fcc Ba; r2SCAN; average atomic basin volume of barium from Bader analysis: 67.1 Å^3
Fe2CaBr8 (C2/m); r2SCAN+U+rVV10; average atomic basin volume of calcium from Bader analysis: 13.8 Å^3; average atomic basin volume of iron from Bader analysis: 12.3 Å^3; average atomic basin volume of bromine from Bader analysis: 39.4 Å^3
VCr4CuSe8 (F-43m); r2SCAN; average atomic basin volume of copper from Bader analysis: 15.6 Å^3; average atomic basin volume of chromium from Bader analysis: 10.8 Å^3; average atomic basin volume of vanadium from Bader analysis: 13.1 Å^3; average atomic basin volume of selenium from Bader analysis: 27.3 Å^3
BiCu3O8Se2Cl (Pmmn); r2SCAN+U+rVV10; average atomic basin volume of bismuth from Bader analysis: 17.3 Å^3; average atomic basin volume of copper from Bader analysis: 10.6 Å^3; average atomic basin volume of selenium from Bader analysis: 16.3 Å^3; average atomic basin volume of chlorine from Bader analysis: 31.9 Å^3; average atomic basin volume of oxygen from Bader analysis: 13.1 Å^3